Crystal & System & Theory & Remark & log₁₀ of the equilibrium fractional surface coverage of the undissociated molecule at 250 °C, reactions excluded \\
\hline
amorphous SiO₂ with a methylated surface, used as a model of SiOCH, having 2.8 Si-CH₃ and 1.4 OH per square nanometer & (dimethylamino)trimethylsilane adsorbed, in-plane cell area 1.45 nm², pressure of the gas 10 Pa & transition-state theory on HSE06-D3(BJ)//r2SCAN+rVV10 & not checked against measurements; one patch of a glass that a learned potential made; the slab may have a lower form & -6.3 \\